DFT results

- (11-20) TiCu2Al4 surface (space group R3m), 5.6 Å thin film: rev-vdW-DF2 E_vac − EF 4.05 eV
- HfZr3Ta2N6 (space group Cm), O_N (next to 2 Hf, 2 Ta and 2 Zr), 1 of 18 replaced: r2SCAN substitution energy E_sub -1.27 eV
- MgFeBi2O6 (space group R3), Sc_Mg, 1 of 4 replaced: BEEF-vdW (remark: doubtful: it includes the strain energy of another functional's geometry) substitution energy E_sub -2.64 eV
- (101) Ta3W2Ru surface (space group P4/mmm), 12.1 Å thin film: MS-B86bl (remark: doubtful: it includes the strain energy of another functional's geometry) γ_surf 3.37 J/m^2
- Sr2Bi2O2Te3 (space group C2/m), v_O⁰, 27-atom supercell, elemental reference states: r2SCAN+D3(BJ) defect formation energy 3.86 eV
- LaZnSi (space group I-4m2), neutral Zn vacancy, 30-atom cell: r2SCAN+SOC density of states within about 0.4 eV of the Fermi energy 0.528 states/eV per atom
- InGa3AlP5 (space group P1), Al_Ga⁰ (site 2 of 3), supercell of 40 atoms: HSE06 calculated widest band gap in the vicinity of the Fermi level 2.094 eV, calculated energy of the lowest unoccupied state relative to the highest occupied state 2.094 eV
- BiSeBr, isolated sheet: HSE06 calculated widest band gap in the vicinity of the Fermi level 2.230 eV, calculated energy of the lowest unoccupied state relative to the highest occupied state 2.230 eV
- CdZn4S2Te3 (space group Cm), (010) surface, 4.2 Å film: HSE06 calculated minimum direct energy gap 3.347 eV
- antiperovskite Sr3SnO (space group Pm-3m), As substituting for Sn, 25% As: PBEsol calculated energy of the lowest unoccupied state relative to the highest occupied state 0.000 eV
- InAlGa3Sb5 (space group Cm): MGGAC photon energy at which the absorption coefficient reaches 10 μm⁻¹ 2.327 eV, reflectance R at λ = 589 nm 35.61 %, refractive index at a wavelength of 589 nm 3.947, refractive index at a wavelength of 193 nm 0.970, optical extinction coefficient at a wavelength of 193 nm 2.391
- Ti4Ni4Ge3Si5 (space group Pm), Mn_Ni (site 1 of 4), 1 of 8 replaced: vdW-DF2 (remark: doubtful: it includes the strain energy of another functional's geometry) substitution energy E_sub 0.52 eV